DFT results

We ran r2SCAN on the (001) surface of PrIr2Si2 [I4/mmm] and found that its E_vac − EF is 2.47 eV.
We ran r2SCAN on Zr2O [Pnnm] (spin-orbit: if heavy) and found that its ρ(300 K) for 8 nm × 8 nm wire (r2SCAN, SOC-corrected where applicable) is 42.0 μΩ-cm.
When ZnGaAsS [Pmm2] is calculated with r2SCAN, the modulus of rigidity (G) is 40 GPa and the Young's modulus (Y) is 100 GPa.
We ran HSE06 on B3ON2F [P2_12_12_1] and found that its calculated smallest direct band-gap energy Eg,dir is 6.00 eV.